Computed values

| formula | symmetry | case | functional | remark | result |
|---|---|---|---|---|---|
| hydroxylated α-cristobalite SiO2(101) (single silanols, 4.9 OH/nm²) | - | band of the Si-O stretch of OH bonded to Hf and Si (one mode per cell) at the reacting site after the step Hf-O-H* + SiMe3(NMe2) → Hf-O-SiMe3* + HNMe2 (earlier: HfCl4 binds at O-H and loses Cl as HCl, then H2O replaces the grafted group's Cl with OH, releasing HCl (three times)), A_cell = 1.6 nm² | rev-vdW-DF2 | another conformer than in r2SCAN+rVV10; the product may have lower forms | avg. bond length (stretching bonds) 1.677 angstrom |
| clean AlN(10-10) surface | - | surface Al atom (bonded to 3 N, and to O of the adsorbate; level with the adsorbate-free surface's top heavy atom; Al-N 1.78 to 1.91 Å, Al-adsorbate O 1.82 Å) beside intact adsorbed Mo(CO)6, adsorbed at an areal density of 1.08/nm² | r2SCAN ΔSCF on r2SCAN+rVV10 geometries | its lab check passed, but had no case like this; its calibration, in a metal, may not carry over; a bond of the surface opens | Al 2p3/2 binding energy (referenced to the vacuum level of the adsorbate-free surface, calibrated to one measured line) 77.59 eV |
| reaction Ru(acac)2(CO)2* → Ru(acac)(CO)2* + acac* on Ru(10-11) | - | acac: acetylacetonate | rev-vdW-DF2 | - | breaking Ru-O bond distance at the TS 2.54 angstrom; magnitude of the imaginary vibrational wavenumber at the saddle point, slab kept rigid 57 cm-1; transition-state net Bader charge of the adsorbate -1.86 e; change in forward activation energy on including zero-point energy 0.01 eV |
| tetragonal molybdenum monoboride | - | - | r2SCAN with spin–orbit coupling | not checked against measurements | ρ₀λ product along a (constant mean free path approximation) 9.30 ×10⁻¹⁶ Ω m²; resistivity–mean free path product for transport along c, constant-λ approximation 14.1 ×10⁻¹⁶ Ω m²; product of bulk resistivity and electron mean free path, averaged over current directions, with constant mean free path 10.5 ×10⁻¹⁶ Ω m² |
| amorphous Ga-Zn oxide (Ga:Zn = 1:5) | - | Ga atom (bonded to 4 O; 3.95 Å from the defect) at an O vacancy holding one H (charge +1; as H on metal; the missing O was bonded to 1 Ga and 3 Zn; nearest metals Zn at 1.7 Å, Zn at 2.1 Å, Zn at 2.2 Å, Ga at 3.0 Å and Zn at 3.4 Å) | r²SCAN | not checked against measurements; a learned potential made the glass; without the cell's charged background, about 0.2 eV higher per unit of positive charge; with the core hole its sign may differ | initial-state ΔBE(Ga 1s) vs. the Ga mean in the defect-free film 0.04 eV; initial-state gallium 1s core-electron binding energy minus that of the same atom without the defect 0.06 eV |
| the reaction Ir(CH2CHCH2)3* → Ir(CH2CHCH2)2* + CH2CHCH2* on Ir(111) precovered with 5.0 O per nm² | - | 1.61 nm² cell | RPBE//rev-vdW-DF2 | any barrier to entering the layer is left out; DFT didn't follow the whole path | E_a,app (from the gas-phase reactant) 0.67 eV |
| amorphous oxide with a metal composition of In:Ga:Zn = 2:1:3 | - | Zn atom (bonded to 3 O; 3.88 Å from the defect) at interstitial H (charge -1; as H on metal; nearest metals Ga at 1.6 Å, Zn at 1.9 Å, Zn at 3.1 Å, In at 3.2 Å and In at 3.3 Å) | r²SCAN | such values missed their lab check; a learned potential made the glass; usually not the lowest form at this charge; includes a lasting rearrangement of the glass | ⁶⁷Zn C_Q 50.8 MHz; asymmetry parameter of the nuclear quadrupole interaction 0.07 |
| a-In-Ga-O (cation ratio In:Ga = 1:1) | - | In atom (bonded to 4 O; 3.42 Å from the defect) at an O vacancy holding one H (charge +1; as H on metal; the missing O was bonded to 1 In and 2 Ga; nearest metals Ga at 1.9 Å, In at 2.3 Å, Ga at 2.8 Å, In at 3.5 Å and In at 3.6 Å) | HSE06 on r2SCAN geometries | such values missed their lab check, which had only other elements; a learned potential made the glass | nuclear quadrupole interaction constant C_Q(¹¹⁵In) 370 MHz |
| β-Si3N4(0001) with NH2 and NH coverages of 6.0 and 6.0 nm⁻² | - | band of the bend of NH bonded to two Si (mixed with the torsion of NH2 bonded to Si; the 3rd highest in wavenumber of 3 such; one mode per cell) at the reacting site before the step N-HfCl3* + NH3 → N-HfCl2(NH2)* + HCl (earlier: HfCl4 binds at N-H and loses Cl as HCl), A_cell = 1.5 nm² | PBEsol | such values missed their lab check in r2SCAN+rVV10 | harmonic frequency ω 688 cm-1 |
| gaseous SbCl3(thf) | - | name: trichloro(tetrahydrofuran)antimony | ωB97X-D3(BJ) | - | zero-point vibrational energy 3.356 eV |
| Ge4SeS3 | P-1 | substitutional C on the Ge site (CGe), ordered alloy, Wyckoff position 2i with 2 S and 1 Se neighbors at an average distance of 2.47 Å | r2SCAN+rVV10 | - | Bader charge on C for defect charge state q = +2 -0.56 e; Bader charge on C for defect charge state q = +1 -0.48 e; Bader charge on C for defect charge state q = 0 -0.58 e; Bader charge on C for defect charge state q = -1 -0.68 e; Bader charge on C for defect charge state q = -2 -0.77 e |
| SiO2/Si(001) under 1.5% biaxial compressive strain | - | Si atom (bonded to 3 Si at 2.37 Å; 2.2 Å from the defect's centre; 3.3 Å into the Si from the interface) at a Si vacancy (charge -2; 2.1 Å into the Si from the interface) in a stack | HSE06 ΔSCF | atoms' shifts narrowly missed their lab check; one small model of the interface; the frozen core made Si's shifts 12% too large in test molecules | Si 2p chemical shift relative to the same atom in the absence of the defect -1.56 eV |
| aluminium antimonide (AlSb) | F-43m | Sb recoil, single 14.3 eV recoil along [0.32 -0.48 1] in a 144-atom cell at 0 K, 4-fold Al coordination, launched 26° from the vector to a bonded neighbour, initial line of flight passing 1.2 Å from the Al atom 2.4 Å ahead | HSE06 on r2SCAN geometries | not checked against measurements | trajectory's peak potential energy above that of the defect-free crystal 12.08 eV |
| splitting of surface-bound CH3OH into surface-bound CH3O and H on the rhodium (111) surface already carrying 1.9 cyclopentadienyl ligands per square nanometer | - | lateral cell area: 1.57 nm² | rev-vdW-DF2 | this method missed its lab check on clean surfaces' barriers | E_a from the adsorbed reactant 0.66 eV; E_a,rev (from separately adsorbed products) 0.78 eV |
| substitutional silicon on an tantalum site in a-TaN | - | site-averaged | r²SCAN | not checked against measurements; a learned potential made the glass; only 2 sites gave a value; sites were chosen for an easy hop of the host's atom | solute–vacancy binding energy for an adjacent Ta vacancy (positive = attraction) 0.28 eV; relative activation energy for vacancy hopping vs Ta (barrier difference less binding) -1.29 eV |
| reaction Al(dmap)(CH3)* → Al(CH3)* + dmap* on Al/Cu-terminated θ-CuAl2(101) | - | dmap: 1-dimethylamino-2-propoxide | optB88-vdW//rev-vdW-DF2 | the same calculation in rev-vdW-DF2 missed its lab check | E_a from the adsorbed reactant 1.42 eV |
| hafnium zirconate (HfZrO4) | Pc | Ta–H complex (Ta_Hf–H_i), polar orthorhombic phase, Hf and Zr in alternate (001) planes, charge +1, spin 1/2, about C1 symmetry, nucleus: Zr with 7 O at 2.04 to 2.25 Å, 3.46 Å from the atom with the most spin | DD-PBE0 on HSE06 geometries | this charge is never the stable one | ∫(ρ↑ − ρ↓) dV over the atom's Voronoi cell 0.009 electrons |
| hydroxylated monoclinic ZrO2(001), with 7.5 bridging OH per nm² | - | reaction O-H* + WF6 → O-WF5* + HF (first ligand exchange), lateral cell size 1.07 nm² | HSE06-D3(BJ)//r2SCAN+rVV10 | - | E_LUMO − E_vac of the slab after reaction, with any gaseous byproduct removed -4.24 eV |
| initially bare TiN(100), with N replaced by O at 2.8 per nm² | - | recoil ejection of TiO2 from the surface, Ti at z_top − 0.22 Å (z_top = highest atom), TiO2 kicked as one unit along the outward normal with its shared ligands, bonded to the surface via 3 Ti-N and 8 O-Ti, A = 0.71 nm², T = 0 K, 16.18 eV recoil, single trajectory | r2SCAN molecular dynamics | - | kinetic energy of the TiO2 centre-of-mass motion normal to the surface after 90.34 fs 1.68 eV; kinetic energy of the TiO2 centre-of-mass motion normal to the surface after 116.22 fs 1.26 eV; kinetic energy of the TiO2 centre-of-mass motion normal to the surface after 145.8 fs 1.00 eV; kinetic energy of the TiO2 centre-of-mass motion normal to the surface after 181.32 fs 0.80 eV |
| carbon-doped oxide (SiCOH) with one CH3 for every three Si (amorphous Si30C10O55H30 model) | - | reaction Si-O + H2S → Si-SH + H-O of one molecule with one Si-O bond, for one 1.62 Å Si–O bond chosen for its low-energy transition state, attacked Si coordinated by 4 O, leaving O by 2 Si, Si–O–Si angle 122° | PBE0-D3(BJ) on r2SCAN+rVV10 geometries | the same calculation in r2SCAN+rVV10 missed its lab check on reaction energies; the glass is a bond-switching model | energy of reaction from the separated gas molecule and glass, negative when energetically favored 0.37 eV |
| amorphous InGaZnO4 with 6.9 OH per nm² | - | band of the torsion of OH bonded to Ga (one mode per cell) at the reacting site before the step O-H* + SiH3(NiPr2) → O-SiH3* + HNiPr2, 1.2 nm² cell | r2SCAN+rVV10 | such values missed their lab check in r2SCAN+rVV10; one small patch, and a learned potential made the glass | harmonic frequency ω 520 cm-1; harmonic freq. (deuterated, H → D) 376 cm-1 |
| reaction of [Pt(OH)4(H2O)2] with HSO4⁻ and H⁺ in water to give [Pt(SO4)(OH)2(H2O)3] and H2O | - | ligand, in any protonation state: sulfate | ωB97M-V/C-PCM//B3LYP-D4 with no outer waters and a literature proton hydration energy | not checked against measurements, and ωB97M-V/SMD's mean absolute error on binding constants is 9.3 log units | log K at 25 °C 4.3 |
| amorphous In-Ga oxide (In:Ga = 3:1) | - | O atom (bonded to 3 In and 1 Ga; 2.47 Å from the defect) at interstitial H (charge +1; as a hydroxyl; nearest metals Ga at 2.5 Å, In at 2.5 Å, In at 2.6 Å, In at 2.6 Å and In at 3.1 Å) | r²SCAN | not checked against measurements; a learned potential made the glass; without the cell's charged background, about 0.2 eV higher per unit of positive charge; with the core hole its sign may differ | initial-state ΔBE(O 1s) vs. the O mean in the defect-free film 0.17 eV; initial-state oxygen 1s core-electron binding energy minus that of the same atom without the defect 0.00 eV |
| zirconium orthosilicate (ZrSiO4) | I41/amd | P–vacancy complex (PSi–VSi), ground-state configuration in each charge state | HSE06 | the supercell may bias an open shell's anisotropy; not checked against measurements | thermodynamic transition level ε(0/-3) relative to the valence band maximum at a hydrostatic volumetric strain of -1.5% 2.670 eV; thermodynamic transition level ε(0/-3) relative to the valence band maximum at a hydrostatic volumetric strain of +1.5% 2.580 eV; Fermi level above E_V at which the stable charge state changes between 0 and -3, with -2% biaxial strain in the (001) plane 2.660 eV; Fermi level above E_V at which the stable charge state changes between 0 and -3, with +2% biaxial strain in the (001) plane 2.595 eV; defect level E(0/-3) − E_v in the most stable orientation, uniaxially stressed along [100] to -1% strain 2.651 eV; defect level E(0/-3) − E_v in the most stable orientation, uniaxially stressed along [100] to +1% strain 2.637 eV |